Calculated properties

Calculations on the etch step (*O)SiF3 + HCl(g) + H2O(g) → *OH + H2O(g) + SiClF3(g) (HCl breaking the last Si-O back bond, with H2O as the proton's relay; once the site has reacted with 2 HF) on amorphous SiO2 with 4.1 OH per nm² (at a site where one Si atom starts bonded to F at 1.56, F at 1.57, F at 1.57, O at 1.60 Å, 1.45 nm² cell) with rev-vdW-DF2//r²SCAN+rVV10 (remark: r2SCAN+rVV10 missed its lab check on barriers; one patch of a glass that a learned potential made; one site of one small amorphous model; the surface is metastable, as it has a lower form) yield an E(TS) − E(adsorbed state) of 0.92 eV, a transition-state energy relative to the separated reactants of 0.00 eV, a reverse barrier from the adsorbed products of 0.34 eV and an overall activation barrier including product desorption (maximum energy increase from any state to a subsequent one) of 1.17 eV.